DFT results

1. gas-phase dissociative electron attachment e⁻ + HfCp2(OH)2 → HfCp2(OH) + OH⁻: PBE0-D3(BJ)//ωB97X-D3(BJ) (remark: not checked against measurements) thermochemical threshold at 0 K 3.08 eV
2. gas-phase dissociative ionization e⁻ + AsH2(NEtMe) → AsH(NEtMe)⁺ + H + 2 e⁻: CCSD(T)//ωB97X-D3(BJ) (remark: not checked against measurements) thermochemical threshold at 0 K 9.42 eV
3. gas-phase dissociative electron attachment e⁻ + Ru(EtCp)Me(CO)2 → RuMe(CO)2⁻ + EtCp: B2GP-PLYP-D3(BJ)//ωB97X-D3(BJ) (remark: not checked against measurements) thermochemical threshold at 0 K 2.26 eV
4. gas-phase dissociative electron attachment e⁻ + HNsBu2 → CH3CH2CH(CH3)NH⁻ + CH3CHCH2CH3, parent molecule: di-sec-butylamine: r2SCAN-D4//ωB97X-D3(BJ) (remark: not checked against measurements) thermochemical threshold at 0 K 2.32 eV
5. the gas-phase ion-pair formation e⁻ + GaH2(AsH3) → GaH2⁻ + AsH3⁺ + e⁻: ωB97M-V//ωB97X-D3(BJ) (remark: not checked against measurements) thermochemical threshold at 0 K 8.82 eV
6. gas-phase dissociative ionization e⁻ + ZnMe(NEtMe) → ZnMe + NEtMe⁺ (rearranged) + 2 e⁻: ωB97M-V//ωB97X-D3(BJ) (remark: not checked against measurements) thermochemical threshold at 0 K 8.19 eV
7. gas-phase dissociative electron attachment e⁻ + NiH(dmap) → NiH + dmap⁻, dmap: 1-dimethylamino-2-propoxo: r2SCAN-D4//ωB97X-D3(BJ) (remark: not checked against measurements) thermochemical threshold at 0 K 2.19 eV
8. gas-phase reaction e + InCl(NH2) → NH2⁺ + InCl + 2e: CCSD(T)//ωB97X-D3(BJ) (remark: not checked against measurements) thermochemical threshold at 0 K 12.01 eV
9. W(CO)3⁻ + N2⁺ ion-pair channel of gas-phase W(CO)3(N2) under electron impact: PBE0-D3(BJ)//ωB97X-D3(BJ) (remark: not checked against measurements) thermochemical threshold at 0 K 15.04 eV
10. the gas-phase dissociative ionization e⁻ + WF5(NEt2) → WF5 + NEt2⁺ (rearranged) + 2 e⁻: ωB97M-V//ωB97X-D3(BJ) (remark: not checked against measurements) thermochemical threshold at 0 K 8.07 eV
11. the gas-phase dissociative ionization e⁻ + Ga(O2CH)3 → Ga(O2CH)2 + O2CH⁺ (rearranged) + 2 e⁻: ωB97M-V//ωB97X-D3(BJ) (remark: not checked against measurements) thermochemical threshold at 0 K 12.08 eV
12. gas-phase dissociative ionization e⁻ + Sn(vinyl)4 → Sn(vinyl)3 + C2H3⁺ + 2 e⁻: PBE0-D3(BJ)//ωB97X-D3(BJ) (remark: not checked against measurements) thermochemical threshold at 0 K 11.83 eV
13. gas-phase dissociative electron attachment e⁻ + SnCl2(NCMe) → SnCl(NCMe)⁻ (as loosely held pieces) + Cl, NCMe: acetonitrile: r2SCAN-D4//ωB97X-D3(BJ) (remark: not checked against measurements) thermochemical threshold at 0 K 2.66 eV
14. SbF2⁻ formation by electron attachment to gas-phase SbF2Cl with loss of a neutral chlorine atom: CCSD(T)//ωB97X-D3(BJ) (remark: not checked against measurements) thermochemical threshold at 0 K 2.22 eV
15. gas-phase dissociative electron attachment e⁻ + SMe → H2CS + H⁻, parent molecule: methanethiyl radical: r2SCAN-D4//ωB97X-D3(BJ) (remark: not checked against measurements) thermochemical threshold at 0 K 1.66 eV
16. the gas-phase dissociative ionization e⁻ + SnOI2 → SnI2 + O⁺ + 2 e⁻: ωB97M-V//ωB97X-D3(BJ) (remark: not checked against measurements) thermochemical threshold at 0 K 16.24 eV
17. reaction BH2(CF3)(g) + e⁻ → BH2⁻(g) + CF3(g): PBE0-D3(BJ)//ωB97X-D3(BJ) (remark: not checked against measurements; a ground state's spin is unsure) thermochemical threshold at 0 K 3.82 eV
18. the gas-phase dissociative electron attachment e⁻ + SeMe(CF3) → Se(CF3)⁻ + CH3: ωB97M-V//ωB97X-D3(BJ) (remark: not checked against measurements) thermochemical threshold at 0 K -0.10 eV
19. gas-phase ion-pair dissociation e⁻ + ZnCl2(CO) → ZnCl(CO)⁺ + Cl⁻ + e⁻: CCSD(T)//ωB97X-D3(BJ) (remark: not checked against measurements) thermochemical threshold at 0 K 8.06 eV
20. gas-phase dissociative ionization e⁻ + IrCp(C2H4) → Ir(C2H4) + Cp⁺ + 2 e⁻: PBE0-D3(BJ)//ωB97X-D3(BJ) (remark: not checked against measurements) thermochemical threshold at 0 K 12.13 eV
21. gas-phase dissociative electron attachment e⁻ + PtCp(OH) → PtCp + OH⁻: B2GP-PLYP-D3(BJ)//ωB97X-D3(BJ) (remark: not checked against measurements) thermochemical threshold at 0 K 2.18 eV
22. gas-phase dissociative ionization e⁻ + Zr(NEtMe) → Zr⁺ + NEtMe + 2 e⁻: r2SCAN-D4//ωB97X-D3(BJ) (remark: not checked against measurements; a ground state's spin is unsure; an atom's spin-orbit lowering may be too small) thermochemical threshold at 0 K 9.74 eV
23. InBr2⁻ formation by electron attachment to gas-phase InBr2I with loss of a neutral iodine atom: r2SCAN-D4//ωB97X-D3(BJ) (remark: not checked against measurements) thermochemical threshold at 0 K -0.67 eV
24. ionizing electron–molecule collision e + Ni(OAc) → OAc + Ni⁺ + 2e in the gas phase: ωB97M-V//ωB97X-D3(BJ) (remark: not checked against measurements) thermochemical threshold at 0 K 11.63 eV
25. DEA reaction of an isolated Ta(SH) molecule yielding Ta⁻ and neutral SH: CCSD(T)//ωB97X-D3(BJ) (remark: not checked against measurements; a ground state's spin is unsure; an atom's spin-orbit lowering may be too small) thermochemical threshold at 0 K 3.25 eV
26. SiH2ClSiH2⁻ formation by electron attachment to gas-phase Si2H5Cl with loss of a neutral hydrogen atom, parent molecule: chlorodisilane: B2GP-PLYP-D3(BJ)//ωB97X-D3(BJ) (remark: not checked against measurements) thermochemical threshold at 0 K 1.61 eV
27. gas-phase DEA channel Rh(CO)(PF3) + e⁻ → Rh(CO) + PF3⁻: B2GP-PLYP-D3(BJ)//ωB97X-D3(BJ) (remark: not checked against measurements) thermochemical threshold at 0 K 1.98 eV
28. gas-phase EI fragmentation CF2ClCF2Cl + e⁻ → [CF2ClCFCl]⁺ + F + 2e⁻, parent molecule: 1,2-dichlorotetrafluoroethane: CCSD(T)//ωB97X-D3(BJ) thermochemical threshold at 0 K 13.66 eV
29. the gas-phase dissociative electron attachment e⁻ + SiH2I2 → SiH2I + I⁻: r2SCAN-D4//ωB97X-D3(BJ) (remark: not checked against measurements) thermochemical threshold at 0 K -0.04 eV
30. gas-phase dissociative ionization e⁻ + Si(OH)3(OEt) → Si(OH)3⁺ + OEt + 2 e⁻: CCSD(T)//ωB97X-D3(BJ) (remark: not checked against measurements; a structure keeps a stray imaginary mode) thermochemical threshold at 0 K 12.10 eV
31. the gas-phase ion-pair formation e⁻ + Zn(CH2SiMe3)Cl → Zn(CH2SiMe3)⁺ + Cl⁻ + e⁻: PBE0-D3(BJ)//ωB97X-D3(BJ) (remark: not checked against measurements) thermochemical threshold at 0 K 7.97 eV
32. the gas-phase ion-pair formation e⁻ + ZnH(tBu) → Zn(tBu)⁺ + H⁻ + e⁻: ωB97M-V//ωB97X-D3(BJ) (remark: not checked against measurements) thermochemical threshold at 0 K 9.05 eV